| crystal | space group | case | experiment | functional | remark | result |
|---|---|---|---|---|---|---|
| HfTiMoO$_7$ | Cmcm, no. 63 | - | - | r²SCAN | - | density 5.67 g/cm³; energy above competing phases 73 meV/atom; cohesive energy 6.55 eV/atom |
| SiPS | Pbam, no. 55 | - | - | HSE | - | calculated band gap 1.9 eV |
| CdBe$_4$Te$_5$ | Pma2, no. 28 | spin-unpolarized | - | r2SCAN+rVV10 | - | formation energy -0.4 eV/atom |
| Ga$_2$Te$_3$ | Cc, no. 9 | - | - | AMSET without the carriers' screening of phonons (r2SCAN's bands fitted to HSE06's, with spin-orbit coupling) | - | Seebeck coefficient with 10¹⁹ holes per cm³ at 600 K by AMSET 296 μV/K; rate at which polar phonons scatter holes in the pure crystal at 600 K 81.4 per ps; share of polar phonons in the pure crystal's scattering of holes at 600 K 90 %; conductivity with 10¹⁹ holes per cm³ at 600 K by AMSET 55 S/cm |
| Cu$_6$TaNbTe$_4$Se$_4$ | F$\bar{4}$3m, no. 216 | temperature: 300 | - | Boltzmann equation in PET-MAD, on a structure that the potential relaxed and DFT didn't | - | mean lattice thermal conductivity at 300 K by the Boltzmann equation in a learned potential 4.18 W/(m K); lattice thermal conductivity in its best direction at 300 K by the Boltzmann equation in a learned potential 4.18 W/(m K); lattice thermal conductivity in its worst direction at 300 K by the Boltzmann equation in a learned potential 4.18 W/(m K); ratio of the best direction's lattice thermal conductivity to the worst's at 300 K by the Boltzmann equation in a learned potential 1.00; mean lattice thermal conductivity with one isotope of each element at 300 K by the Boltzmann equation in a learned potential 4.25 W/(m K); mean width of the phonons, as a share of their frequency, at 300 K by the Boltzmann equation in a learned potential 1.84 % |
| Tl2La4Ag4Te9 | C2/m | - | - | HSE | - | calculated band gap 1.5 eV |
| AlN | P3m1, no. 156 | - | AlN (2H, P63mc): band gap 6.2 eV (300 K) | DD-RSH-CAM | - | calculated band gap 5.2 eV |
| KGa$_3$Al$_2$SnP$_6$ (11$\bar{2}$0) surface | P3m1, no. 156 | - | - | r²SCAN | - | surface energy 0.9 J/m2 |
| barium scandium ruthenium oxide (Ba3ScRuO6) | R-3c, No. 167 | - | - | r²SCAN | - | shear modulus 49 GPa; Young's modulus 128 GPa |
| NaAgZn$_4$Sc$_2$O$_8$ | P$\bar{3}$m1, no. 164 | - | - | r²SCAN | - | volume 12 Å³/atom |
| Cu3Mg2TaO6 | P63/mcm | - | - | r2SCAN+U | - | shear modulus 49 GPa; Young's modulus 131 GPa |
| NiZnAs | F$\bar{4}$3m, no. 216 | spin-orbit: if heavy | - | linear response in r2SCAN | - | electron-phonon coupling λ 0.75 |
| MgSb$_2$S$_4$ | R$\bar{3}$m, no. 166 | - | - | r2SCAN+rVV10 | without LO-TO splitting | highest zone-center phonon 310 cm-1 |
| Zn$_2$InNS$_2$ | Imm2, no. 44 | - | - | r2SCAN+rVV10 | - | shear modulus 39 GPa; Young's modulus 104 GPa |
| Zr5TiN6 | P-3m1 | - | - | r²SCAN | - | volume 12 Å³/atom |
| CsAlSn$_4$Ge (3 1 2) surface | I$\bar{4}$m2, no. 119 | - | - | r²SCAN | - | surface energy 0.5 J/m2 |
| Sr$_3$V$_2$WO$_9$ | P4/mmm, no. 123 | - | - | r²SCAN | - | ratio of the second-greatest to the greatest of the three principal plasma energies 0.62; share of sunlight that a flat surface absorbs 60 %; transmittance of daylight through a film 10 nm thick 77 %; plasmonic quality −ε1/ε2 at 633 nm 0.00; reflectance at 633 nm 14 %; mean ε2 of the transitions between bands from 800 to 2500 nm 7.3 |
| Na$_2$LiTaNb$_2$O$_6$ | R3m, no. 160 | temperature: 300 | - | HSE | - | lattice thermal conductivity along c at 300 K by the Boltzmann equation in HSE06 1.85 W/(m K) |
| La$_3$WO$_7$ | P2$_1$/m, no. 11 | - | - | r2SCAN+U | - | formation energy -3.4 eV/atom |
| La2Zn3Ga5 | P-4m2 | spin-orbit: if heavy | - | phonons alone in r2SCAN, at 300 K | - | phonon-limited resistivity at 300 K in r2SCAN, with any correction for spin-orbit coupling 23.30 μΩ cm; mean free path of electrons at 300 K in r2SCAN, with any correction for spin-orbit coupling 12.6 nm |
| Be2Ti3O8 | C2/m | - | - | r2SCANh | - | formation energy -3.1 eV/atom |
| HfTi3NbN5 | R3m | - | - | r²SCAN | - | formation energy -1.8 eV/atom |
| KZnAlAs2 | P3m1 | - | - | HSE | - | calculated band gap 1.3 eV |
| cubic Laves phase YCo2 | Fd-3m | no spin | - | r²SCAN | - | shear modulus 47.8 GPa; Young's modulus 129 GPa |
| InGe$_2$Te | P$\bar{3}$m1, no. 164 | - | - | r2SCAN+rVV10 | - | shear modulus 23 GPa; Young's modulus 56 GPa |
| Se2S | P2/c | temperature: 600, bands: hse06, carriers: holes, doping: 19 | - | perturbation theory (r2SCAN) | - | electronic permittivity, as AMSET was given it 7.8 |
| CuAlF$_5$ | C2/c, no. 15 | temperature: 300 | - | Boltzmann equation in the hybrid HSE06 | - | mean width of the phonons, as a share of their frequency, in HSE06 at 300 K 3.5 %; share of the lattice thermal conductivity that is tunnelling between modes at 300 K by the Boltzmann equation in HSE06 18.01 % |
| NaSc2B2O2 | R-3m | - | - | r²SCAN | - | bulk modulus 139 GPa |
| zinc-blende CdTe | F-43m | temperature: 300 | thermal conductivity 0.06 W/(cm K), or 6 W/(m K) (298 K, approximate value) | GGA-PBEsol | - | lattice thermal conductivity in its best direction at 300 K by the Boltzmann equation in PBEsol 6.02 W/(m K); mean lattice thermal conductivity with one isotope of each element at 300 K by the Boltzmann equation in PBEsol 6.18 W/(m K); share of the heat-carrying phonons' scattering that is by four-phonon collisions at 300 K by the Boltzmann equation in PBEsol 34.9 %; free path beyond which half of the heat is carried at 300 K by the Boltzmann equation in PBEsol 170.6 nm; lattice thermal conductivity along a at 300 K by the Boltzmann equation in PBEsol 6.02 W/(m K); lattice thermal conductivity along b at 300 K by the Boltzmann equation in PBEsol 6.02 W/(m K) |
| Ta$_5$NbRe$_4$ (1 0 5) surface | P4/mmm, no. 123 | - | - | r²SCAN | - | work function 4.8 eV |
| CuInSeS | Pmm2, no. 25 | - | - | r²SCAN | - | bulk modulus 67 GPa |
| InSn | I4$_1$md, no. 109 | - | - | r²SCAN | - | width of the hyperbolic range of photon energy 0.00 eV; chroma C* 1; lightness L* 94; redness a* 0.00; yellowness b* -1; least plasma energy over polarisations 7.50 eV |